Simulation summary

compound, system, method, remark, ¹⁷O NMR quadrupolar coupling parameter C_Q [MHz]
amorphous 2:1:1 indium-gallium-zinc oxide, "O atom (bonded to 1 In and 2 Ga; to 1 In, 2 Ga and 1 Zn without the defect; 2.46 Å from the defect) at an O vacancy holding two H (charge +2; as one H on metal and a hydroxyl; the missing O was bonded to 1 In, 1 Ga and 1 Zn; nearest metals Ga at 1.8 Å, Zn at 2.1 Å, In at 2.1 Å, Ga at 3.0 Å and Zn at 3.6 Å)", LAK on r2SCAN geometries, such values missed their lab check; a learned potential made the glass; includes a lasting rearrangement of the glass, 4.44
InGaZnO4 in the amorphous phase, "O atom (bonded to 2 In and 1 Ga; 3.97 Å from the defect) at an O vacancy (charge 0; the missing O was bonded to 3 In and 1 Ga; nearest metals In at 1.9 Å, In at 2.0 Å, In at 2.5 Å, Ga at 2.5 Å and Ga at 2.9 Å)", HSE06 on r2SCAN geometries, such values missed their lab check; a learned potential made the glass, 5.38